Ti₃Cr₃CN₅ in P3m1, neutral V(N) center (site 4 of 5), 48-site supercell, all Δμ = 0 relative to the elemental phases by PET-OMat-S (machine-learned potential) (remark: not the ground state) → defect formation enthalpy ΔH_f 0.89 eV
Tl₂Cu₂GeTe₄ in Fmm2, neutral Tl(Te) center (site 2 of 2), 36-site supercell, all Δμ = 0 relative to the elemental phases by DFT-r2SCAN → defect formation enthalpy ΔH_f 1.27 eV
W₄STe₇ in Cm, neutral Sᵢ center, 24-site supercell, all Δμ = 0 relative to the elemental phases by PET-OMAD-S (machine-learned potential) (remark: doubtful: it includes the strain energy of another functional's geometry) → defect formation enthalpy ΔH_f 1.07 eV
Hf₄CuGaC₂ in P6̄m2, neutral V(Hf) center (site 1 of 2), 32-site supercell, all Δμ = 0 relative to the elemental phases by DFT-PBEsol → defect formation enthalpy ΔH_f 5.54 eV
CrPd₁₄Ga in P4/mmm, neutral V(Pd) center (site 1 of 5), 32-site supercell, all Δμ = 0 relative to the elemental phases by DFT-HSE06 (remark: doubtful: it includes the strain energy of another functional's geometry) → defect formation enthalpy ΔH_f 1.33 eV
Hf₃ZrS₅Te₃ in Pm, neutral V(S) center (site 2 of 5), 24-site supercell, all Δμ = 0 relative to the elemental phases by vdW-DF2 (remark: doubtful: it includes the strain energy of another functional's geometry) → defect formation enthalpy ΔH_f 4.25 eV
Ca₂Au₄Ga₃Sn in P4̄m2, neutral V(Ca) center, 30-site supercell, all Δμ = 0 relative to the elemental phases by SevenNet-l3i5 (machine-learned potential) → defect formation enthalpy ΔH_f 2.55 eV
W₃VS₇Te in P3m1, neutral Te(S) center (site 2 of 7), 36-site supercell, all Δμ = 0 relative to the elemental phases by r2SCAN+D3(BJ) → defect formation enthalpy ΔH_f 1.49 eV
YAuO₂ in R3̄m, neutral Yᵢ center, 28-site supercell, all Δμ = 0 relative to the elemental phases by r2SCAN+rVV10 → defect formation enthalpy ΔH_f -2.20 eV
Ti₃Sb in I4/mmm, neutral V(Ti) center (site 2 of 2), supercell size: 36 atoms, chemical potential limit: Ti-rich by MACE-MPA-0 (machine-learned potential) → defect formation enthalpy ΔH_f 1.27 eV
Ti₃AuH₃ in Pm3̄n, neutral V(Au) center, 28-site supercell, all Δμ = 0 relative to the elemental phases by DFT-HSE06 (remark: doubtful: it includes the strain energy of another functional's geometry) → defect formation enthalpy ΔH_f 4.36 eV
NbPd6Cu in P4/mmm, neutral Cu-on-Nb antisite, 32-atom cell, from the pure elements by DFT-PBEsol → defect formation enthalpy ΔH_f 2.18 eV
MnPt₅P in P4/mmm, neutral V(Mn) center, 28-site supercell, all Δμ = 0 relative to the elemental phases by DFT-r2SCAN → defect formation enthalpy ΔH_f 3.09 eV
NaAuS₂O₈ in P2₁/c, neutral V(O) center (site 1 of 4), 48-site supercell, all Δμ = 0 relative to the elemental phases by DFT-r2SCAN → defect formation enthalpy ΔH_f 2.43 eV
BaAg₂Sn₃ in P6/mmm, neutral V(Ag) center, 36-site supercell, all Δμ = 0 relative to the elemental phases by r2SCAN+SOC → defect formation enthalpy ΔH_f -0.11 eV
CaScCuSe₃ in P2₁/m, neutral Liᵢ center, 24-site supercell, all Δμ = 0 relative to the elemental phases by DFT-HSE06 (remark: doubtful: it includes the strain energy of another functional's geometry) → defect formation enthalpy ΔH_f -0.34 eV
HfCoSi in P4/nmm, neutral Siᵢ center, 24-site supercell, all Δμ = 0 relative to the elemental phases by PET-OMat-S (machine-learned potential) → defect formation enthalpy ΔH_f 3.14 eV
AlB₄P₃As₂ in R3m, neutral V(Al) center, 70-site supercell, all Δμ = 0 relative to the elemental phases by DFT-PBEsol → defect formation enthalpy ΔH_f -0.07 eV
Zr4GaAl in P4/mcc, neutral Ga vacancy, 24-atom cell, from the pure elements by DFT-r2SCAN → defect formation enthalpy ΔH_f 2.71 eV
BeLa3CrS7 in P63, neutral S vacancy (site 1 of 3), 24-atom cell, from the pure elements by GAM (remark: not the ground state) → defect formation enthalpy ΔH_f 2.02 eV
Ca₂AgAl₇ in P4mm, neutral V(Ag) center, 40-site supercell, all Δμ = 0 relative to the elemental phases by DFT-r2SCAN → defect formation enthalpy ΔH_f 1.42 eV
ScNbPt2Sn2 in Pmn21, neutral Sc interstitial, 24-atom cell, from the pure elements by DFT-PBEsol (remark: doubtful) → defect formation enthalpy ΔH_f -0.12 eV
Cd₂SeTe in P3m1, neutral Cd(Te) center, 36-site supercell, all Δμ = 0 relative to the elemental phases by DFT-PBEsol → defect formation enthalpy ΔH_f 2.75 eV
CsK₃Au₂Sb₂ in Pm, neutral Au(K) center (site 3 of 3), 32-site supercell, all Δμ = 0 relative to the elemental phases by DFT-r2SCAN → defect formation enthalpy ΔH_f 0.70 eV
Mo₂SSe₃ in P3m1, neutral V(Se) center (site 3 of 3), 24-site supercell, all Δμ = 0 relative to the elemental phases by rev-vdW-DF2 → defect formation enthalpy ΔH_f 2.96 eV
Ti₃Nb₂Al₂ in R3̄m, neutral Nb(Ti) center (next to 6 Al, 2 Nb and 6 Ti), 28-site supercell, all Δμ = 0 relative to the elemental phases by DFT-r2SCAN → defect formation enthalpy ΔH_f 0.18 eV
Co₂PdNi₆ in C2/m, neutral Co(Pd) center, 36-site supercell, all Δμ = 0 relative to the elemental phases by DFT-r2SCAN → defect formation enthalpy ΔH_f -0.23 eV
Co₃Si₂ in P6̄m2, neutral V(Si) center (8-fold site), supercell size: 30 atoms, chemical potential limit: Co-rich by DFT-PBEsol → defect formation enthalpy ΔH_f 3.15 eV
WAlC₂ in P3m1, neutral C(Al) center, 36-site supercell, all Δμ = 0 relative to the elemental phases by PET-OMat-S (machine-learned potential) → defect formation enthalpy ΔH_f 4.01 eV
Fe₁₅Pd in Pm3̄m, neutral V(Fe) center (site 1 of 4), supercell size: 32 atoms, chemical potential limit: Fe-rich by DFT-r2SCAN → defect formation enthalpy ΔH_f 1.95 eV
RuNi₃Si₄ in R3, neutral V(Si) center (next to 5 Ni, 2 Ru and 6 Si), 32-site supercell, all Δμ = 0 relative to the elemental phases by DFT-HSE06 (remark: doubtful: it includes the strain energy of another functional's geometry) → defect formation enthalpy ΔH_f 0.73 eV
Ti₅O in C2/c, neutral Oᵢ center, supercell size: 36 atoms, chemical potential limit: Ti-rich by MACE-MPA-0 (machine-learned potential) → defect formation enthalpy ΔH_f 0.25 eV